First-principles data

With r²SCAN+U and HSE06, we obtain for MgV₃O₈ [#8] (remark: has imaginary modes) an ε∞ of 5.60, a real part of the refractive index of 2.37, an optical birefringence of 0.260, a reflectivity below the band gap of 0.165, an αe of 19.8 Å³ per formula unit and a frequency of the highest polar LO mode of 1070 1/cm.
With HSE06, we obtain for tetragonal spinel CuCr₂O₄ an ε∞ of 5.36, a real part of the refractive index of 2.32, an optical birefringence of 0.064, a reflectivity below the band gap of 0.158 and an αe of 10.1 Å³ per formula unit.
Calculations on BiGaAl₂O₆ [#15] with r2SCAN (remark: has imaginary modes) yield an ε∞ of 3.84, a real part of the refractive index of 1.96, an optical birefringence of 0.155, a reflectivity below the band gap of 0.105, an αe of 14.6 Å³ per formula unit and a frequency of the highest polar LO mode of 861 1/cm.
With HSE06, we obtain for BeS [#186] an ε∞ of 4.90, a real part of the refractive index of 2.21, an optical birefringence of 0.008, a reflectivity below the band gap of 0.143 and an αe of 3.89 Å³ per formula unit.
Calculations on grattarolaite (Fe3O3(PO4)) [R3m] with HSE06 yield an ε∞ of 4.14, a real part of the refractive index of 2.04, an optical birefringence of 0.050, a reflectivity below the band gap of 0.116 and an αe of 15.6 Å³ per formula unit.
With r2SCAN, we obtain for CaAl₂Sb₂O₇ [#155] an ε∞ of 3.43, a phonon contribution to the static permittivity of 4.81, a real part of the refractive index of 1.85, an optical birefringence of 0.146, a reflectivity below the band gap of 0.089 and an αe of 19.5 Å³ per formula unit.
With HSE06, we obtain for La₄NiO₈ [#65] an ε∞ of 5.05, a real part of the refractive index of 2.25, an optical birefringence of 0.160, a reflectivity below the band gap of 0.147 and an αe of 24.6 Å³ per formula unit.
Calculations on Cs3ReO5 [Cmcm] with r2SCAN yield an ε∞ of 3.13, a phonon contribution to the static permittivity of 7.10, a real part of the refractive index of 1.77, an optical birefringence of 0.115, a reflectivity below the band gap of 0.077 and an αe of 19.3 Å³ per formula unit.